compound	space group	method	remark	result
tetragonal GaScCu2S4	I-4, #82	DFT (LDA)	doubtful	m_h* (harmonic average over directions) 2.512 mₑ
trigonal TlKO2	P-3m1, #164	DFT (LDA)	-	m_h* (harmonic average over directions) 1.081 mₑ
rhombohedral LaRb3Br6	R-3, #148	LAK	doubtful	m_h* (harmonic average over directions) 5.549 mₑ
K2Mg3GeP4	C222	DFT-PBEsol	doubtful	m_h* (harmonic average over directions) 0.711 mₑ
Sr2Sc2O5	P4/mmm	r2SCAN+D3(BJ)	-	m_h* (harmonic average over directions) 1.171 mₑ
tetragonal HgAu2SiS4	I-42m, #121	DFT-HSE06	doubtful	m_h* (harmonic average over directions) 0.295 mₑ
orthorhombic PdRb2SSe	Imm2, #44	DFT-PBEsol	doubtful	m_h* (harmonic average over directions) 1.429 mₑ
monoclinic Al4GaInP2Sb4	Cm, #8	DFT-PBEsol	-	m_h* (harmonic average over directions) 0.159 mₑ; isotropic shear modulus μ (Hill approximation) 31.97 GPa; E_Hill 81.33 GPa; highest Γ-point phonon frequency of the simulation cell 423.3 cm^-1; E_mix (ref. GaAl2PSb2 and InAl2PSb2, both Imm2) 0.758 meV per atom; Poisson's ratio (Voigt–Reuss–Hill average) 0.272
rhombohedral SnGe3Se2Te2	R3m, #160	r2SCAN+rVV10	-	m_h* (harmonic average over directions) 0.179 mₑ
tetragonal Al2BeSiP4	I-42m, #121	DFT-r2SCAN	-	m_h* (harmonic average over directions) 0.354 mₑ
orthorhombic GaAlO2Cl2	Pmm2, #25	vdW-DF3-opt1	doubtful	m_h* (harmonic average over directions) 1.930 mₑ
monoclinic CdZn3S2Se2	Cm, #8	rev-vdW-DF2	-	m_h* (harmonic average over directions) 0.281 mₑ; highest Γ-point phonon frequency of the simulation cell 303.9 cm^-1; E_mix (ref. Cd2SSe and Zn2SSe, both Cm) 11.20 meV per atom